Calculated properties

[PET-MAD-S 1.6 (machine-learned potential)] tantalum tungsten ruthenium carbide (TaWRuC) in P6̄m2, hexagonal (remark: without LO-TO splitting): top zone-centre optical mode = 660 cm^-1
[r2SCAN+SOC] IrAl3 in P63/mmc, -4.5% biaxial strain in the (0001) plane: cell volume per atom = 14.1 A^3/atom